Calculated properties

Task: estimate the SevenNet-0 (machine-learned potential) result for Fe3SO6 (space group R3).
Answer: lowest optical phonon frequency at Γ (imaginary shown as negative) -25.20 cm⁻¹

Q: What does MACE-MPA-0 (machine-learned potential) give for SrNi2Ag3 (space group P6/mmm) (+1% biaxial strain in the (0001) plane)?
A: The atomic volume is 20 Å^3/atom.

Task: estimate the GFN1-xTB (tight binding) result for ordered AlP0.25As0.75 (space group Amm2).
Answer: polycrystalline shear modulus in the Voigt-Reuss-Hill approximation 30.38 GPa, E_Hill 79.41 GPa, polycrystalline Poisson's ratio ν (Hill average) 0.307, Vickers hardness HV from an empirical formula 4.588 GPa, longitudinal sound speed in the polycrystalline material 5.576 km s⁻¹ and transverse sound velocity vt of the polycrystalline aggregate 2.944 km s⁻¹

Task: estimate the PET-OMAD-S+D3(BJ) (machine-learned potential) result for Sr6Ru2ZnO12 (space group C2/m) (+1.2% equibiaxial strain in (001)).
Answer: E_strained − E_unstrained 2.653 meV atom⁻¹ and half-trace of the in-plane stress tensor (compression negative) 2.602 GPa

Task: estimate the PBE result for Bi (space group P4/nmm) (remark: doubtful: it includes the strain energy of another functional's geometry).
Answer: E − E(C2/m) -0.06 meV atom⁻¹

Task: estimate the BLYP result for Ca2HfO4 (space group Pbam).
Answer: calculated band-gap energy 3.9 eV

Q: What does TPSS give for SrNb2C2 (space group P2/m) (-2% equibiaxial strain in (010))?
A: The near-Fermi-level density of states (DOS, window half-width ≈ 0.2 eV) is 0.447 states/eV per atom.

Q: What does LDA give for HfO2 (space group P42/nmc)?
A: The lowest optical phonon frequency at Γ (imaginary shown as negative) is 109.3 cm⁻¹, the orientationally averaged electronic relative permittivity εr,∞ is 5.170, the polarization-averaged long-wavelength refractive index is 2.274 and the birefringence (ne − no) is -0.095.
As measured, HfO2 (phase not stated) has an electronic permittivity of 4 (refractive index squared) and a refractive index of 1.95 (infrared).

Task: estimate the PBE result for VTaCSi (space group R3m) (-2% uniaxial strain along [0001]).
Answer: near-Fermi-level density of states (DOS, window half-width ≈ 0.2 eV) 0.859 states/eV per atom, average Fermi velocity 3.612 10⁵ m/s, E_strained − E_unstrained 2.356 meV atom⁻¹ and uniaxial tensile stress (negative in compression) -3.087 GPa

Q: What does PBEsol give for CuS (space group P42/mmc) (+1% equibiaxial strain in (001)) (remark: doubtful)?
A: The half-trace of the in-plane stress tensor (compression negative) is 0.944 GPa.

Task: estimate the r²SCAN+rVV10 result for ordered PbS0.5Se0.5 (space group P4/nmm) ([100]–[001] shear strain: +2.25%).
Answer: E_strained − E_unstrained 0.815 meV atom⁻¹ and shearing stress 0.421 GPa

Task: estimate the LDA result for CuInSn2O6 (space group Pmm2).
Answer: atomic volume 14 Å^3/atom